Computed values

PBEsol predicts that SnTiSe4 in Pmn21 (remark: doubtful: it includes the strain energy of another functional's geometry) has an energy per atom referenced to the P3m1-ordered phase with 0% unlike pairs of 15.82 meV atom⁻¹.